DFT results

An O atom (neighbours Zn at 1.96 Å (which has 4 O), Zn at 1.98 Å (4 O), In at 2.14 Å (5 O), In at 2.46 Å (5 O); 3.73 Å from the defect) at an O vacancy (charge +2; the missing O was bonded to 5 Zn; nearest metals Zn at 2.0 Å, Zn at 2.1 Å, Zn at 2.1 Å, Zn at 2.5 Å and Zn at 2.5 Å) in amorphous In-Zn-O with In:Zn = 1:2 (1 eV broadening, energies calibrated against the measured ZnO peak) was studied in r2SCAN with half a core hole (remark: such values missed their lab check; a learned potential made the glass; includes a lasting rearrangement of the glass), where its O K-edge XANES onset energy at σ = 0.25 Mb equals 531.23 eV, its intensity-weighted mean energy of the O K-edge absorption (528–548 eV) equals 538.26 eV, its O K-edge XAS peak position (1st of 2 peaks) equals 533.4 eV and its absorption peak position E_peak at the O K edge (peak 2 of 2) equals 537.9 eV.

A random O atom in amorphous In-Ga-Zn oxide (In:Ga:Zn = 3:2:1) (defect-free) was studied in r2SCAN with half a core hole (remark: such values missed their lab check; a learned potential made the glass), where its site-averaged O K-edge XANES onset energy (64 sites, 0.25 Mb cross-section criterion, 1 eV broadening, energy scale aligned with the measured ZnO peak) equals 531.88 eV, its min E_onset of the O K edge (64 sites, σ_abs = 0.25 Mb, broadening 1 eV, aligned to exp. ZnO peak) equals 530.58 eV, its photon energy at which the O K-edge absorption cross-section rises to 0.25 Mb (highest of 64 sites, 1 eV broadening, calibrated on the experimental ZnO peak) equals 532.86 eV, its standard deviation (1σ) of the O K-edge absorption onset over 64 sites equals 0.52 eV, its onset energy of oxygen K-shell absorption (0.25 Mb crossing, 1 eV spectral broadening, calibrated with the measured ZnO peak, average of the 16 atoms with bonds to 2 In and 1 Ga) equals 531.78 eV and its onset energy of oxygen K-shell absorption (0.25 Mb crossing, 1 eV spectral broadening, calibrated with the measured ZnO peak, average of the 6 atoms with bonds to 2 In and 2 Ga) equals 532.24 eV.

An O atom (neighbours Zn at 1.92 Å (which has 4 O), Zn at 1.96 Å (4 O), Zn at 2.01 Å (4 O), Ga at 2.08 Å (5 O)) in low-density a-InGaZnO₄ (ρ = 5.53 g/cm³) (defect-free quenched configuration #6, spectral broadening 1 eV, measured ZnO peak used as the energy calibration standard) was studied in r2SCAN with a full core hole (remark: such values missed their lab check; a learned potential made the glass), where its O K-edge XANES onset energy at σ = 0.25 Mb equals 532.22 eV, its intensity-weighted mean energy of the O K-edge absorption (528–548 eV) equals 538.85 eV, its O K-edge XAS peak position (1st of 3 peaks) equals 534.3 eV, its absorption peak position E_peak at the O K edge (peak 2 of 3) equals 539.1 eV and its hν at O K-edge XAS peak 3 of 3 equals 543.2 eV.

Within r2SCAN with half a core hole, an O atom (neighbours Ga at 1.91 Å (which has 5 O), In at 2.13 Å (5 O), Zn at 2.17 Å (4 O), In at 2.30 Å (6 O)) in a-In–Ga–Zn–O with cation ratio In:Ga:Zn = 2:1:2 (defect-free quenched configuration #7, spectral broadening 1 eV, measured ZnO peak used as the energy calibration standard) (remark: such values missed their lab check; a learned potential made the glass) is found to have an O K-edge XANES onset energy at σ = 0.25 Mb of 531.91 eV, an intensity-weighted mean energy of the O K-edge absorption (528–548 eV) of 538.44 eV, an O K-edge XAS peak position (1st of 2 peaks) of 534.9 eV and an absorption peak position E_peak at the O K edge (peak 2 of 2) of 538.2 eV.

An O atom (neighbours Ga at 1.84 Å (which has 5 O), Ga at 1.86 Å (4 O), Ga at 1.96 Å (3 O); 2.85 Å from the defect) at an O vacancy (charge 0; the missing O was bonded to 3 Ga; nearest metals Ga at 1.5 Å, Ga at 1.9 Å, Ga at 2.2 Å, Ga at 3.1 Å and Zn at 3.4 Å) in amorphous Ga-Zn-O with Ga:Zn = 2:1 (1 eV broadening, energies calibrated against the measured ZnO peak) was studied in LAK with a full core hole on r2SCAN geometries (remark: such values missed their lab check; a learned potential made the glass; includes a lasting rearrangement of the glass), where its O K-edge XANES onset energy at σ = 0.25 Mb equals 532.80 eV, its intensity-weighted mean energy of the O K-edge absorption (528–548 eV) equals 538.74 eV, its O K-edge XAS peak position (1st of 3 peaks) equals 535.4 eV, its absorption peak position E_peak at the O K edge (peak 2 of 3) equals 538.6 eV and its hν at O K-edge XAS peak 3 of 3 equals 544.3 eV.

Within LAK with a full core hole on r2SCAN geometries, an O atom (neighbours Zn at 1.91 Å (which has 4 O), Zn at 2.01 Å (4 O), In at 2.30 Å (6 O)) in amorphous In-Zn-O with In:Zn = 2:1 (defect-free quenched configuration #5, spectral broadening 1 eV, measured ZnO peak used as the energy calibration standard) (remark: such values missed their lab check; a learned potential made the glass) is found to have an O K-edge XANES onset energy at σ = 0.25 Mb of 531.12 eV, an intensity-weighted mean energy of the O K-edge absorption (528–548 eV) of 537.86 eV, an O K-edge XAS peak position (1st of 4 peaks) of 533.8 eV, an absorption peak position E_peak at the O K edge (peak 2 of 4) of 536.5 eV, a hν at O K-edge XAS peak 3 of 4 of 539.5 eV and an oxygen K-edge absorption peak energy (4th of 4 peaks) of 543.6 eV.

An O atom (neighbours Ga at 1.86 Å (which has 4 O), Ga at 1.87 Å (5 O), In at 2.05 Å (5 O); 3.35 Å from the defect) at an O vacancy (charge 0; the missing O was bonded to 1 In and 2 Ga; nearest metals Ga at 1.3 Å, Ga at 1.4 Å, In at 2.6 Å, Ga at 3.3 Å and In at 3.7 Å) in amorphous In-Ga-O with In:Ga = 1:5 (1 eV broadening, energies calibrated against the measured ZnO peak) was studied in r2SCAN with a full core hole (remark: such values missed their lab check; a learned potential made the glass), where its O K-edge XANES onset energy at σ = 0.25 Mb equals 532.45 eV, its intensity-weighted mean energy of the O K-edge absorption (528–548 eV) equals 538.84 eV, its O K-edge XAS peak position (1st of 2 peaks) equals 534.2 eV and its absorption peak position E_peak at the O K edge (peak 2 of 2) equals 537.9 eV.

Within r2SCAN with a full core hole, an O atom (of a hydroxyl; neighbours Zn at 2.09 Å (which has 4 O), In at 2.16 Å (6 O), In at 2.32 Å (5 O); H at 0.995 Å; 1.0 Å from the defect) at interstitial H (charge +1; as a hydroxyl; nearest metals Zn at 2.5 Å, Zn at 2.5 Å, In at 2.7 Å, In at 2.7 Å and In at 2.7 Å) in a-In–Ga–Zn–O with cation ratio In:Ga:Zn = 1:1:2 (1 eV broadening, energies calibrated against the measured ZnO peak) (remark: such values missed their lab check; a learned potential made the glass; includes a lasting rearrangement of the glass) is found to have an O K-edge XANES onset energy at σ = 0.25 Mb of 533.25 eV, an intensity-weighted mean energy of the O K-edge absorption (528–548 eV) of 539.17 eV and an energy of the sole O K-edge XANES peak of 538.4 eV.

An O atom (neighbours Ga at 1.87 Å (which has 4 O), Zn at 1.99 Å (4 O), Zn at 2.12 Å (4 O), Zn at 2.16 Å (4 O)) in amorphous Ga-Zn-O with Ga:Zn = 1:2 (defect-free quenched configuration #1, spectral broadening 1 eV, measured ZnO peak used as the energy calibration standard) was studied in LAK with a full core hole on r2SCAN geometries (remark: such values missed their lab check; a learned potential made the glass), where its O K-edge XANES onset energy at σ = 0.25 Mb equals 532.48 eV, its intensity-weighted mean energy of the O K-edge absorption (528–548 eV) equals 538.15 eV, its O K-edge XAS peak position (1st of 2 peaks) equals 533.8 eV and its absorption peak position E_peak at the O K edge (peak 2 of 2) equals 543.9 eV.

Within r2SCAN with a full core hole, an O atom (neighbours Zn at 1.99 Å (which has 4 O), In at 2.14 Å (5 O), In at 2.23 Å (6 O), In at 2.34 Å (6 O)) in a-In–Ga–Zn–O with cation ratio In:Ga:Zn = 4:1:1 (defect-free quenched configuration #6, spectral broadening 1 eV, measured ZnO peak used as the energy calibration standard) (remark: such values missed their lab check; a learned potential made the glass) is found to have an O K-edge XANES onset energy at σ = 0.25 Mb of 531.47 eV, an intensity-weighted mean energy of the O K-edge absorption (528–548 eV) of 538.07 eV, an O K-edge XAS peak position (1st of 3 peaks) of 533.2 eV, an absorption peak position E_peak at the O K edge (peak 2 of 3) of 536.9 eV and a hν at O K-edge XAS peak 3 of 3 of 538.9 eV.

The mean spectrum of 8 random O atoms in amorphous In-Ga-Zn oxide (In:Ga:Zn = 2:1:3) (defect-free, quenched sample 1, 1 eV broadening, energy scale calibrated to ZnO's measured peak) was studied in r2SCAN with half a core hole (remark: such values missed their lab check; a learned potential made the glass), where its O K-edge XANES onset energy at σ = 0.25 Mb equals 531.85 eV, its intensity-weighted mean energy of the O K-edge absorption (528–548 eV) equals 538.69 eV, its O K-edge XAS peak position (1st of 2 peaks) equals 534.8 eV and its absorption peak position E_peak at the O K edge (peak 2 of 2) equals 538.9 eV.

Within LAK with a full core hole on r2SCAN geometries, an O atom (neighbours In at 2.16 Å (which has 6 O), In at 2.16 Å (6 O), In at 2.18 Å (6 O)) in amorphous In-Zn-O with In:Zn = 5:1 (defect-free quenched configuration #5, spectral broadening 1 eV, measured ZnO peak used as the energy calibration standard) (remark: such values missed their lab check; a learned potential made the glass) is found to have an O K-edge XANES onset energy at σ = 0.25 Mb of 530.79 eV, an intensity-weighted mean energy of the O K-edge absorption (528–548 eV) of 537.95 eV, an O K-edge XAS peak position (1st of 2 peaks) of 532.5 eV and an absorption peak position E_peak at the O K edge (peak 2 of 2) of 537.2 eV.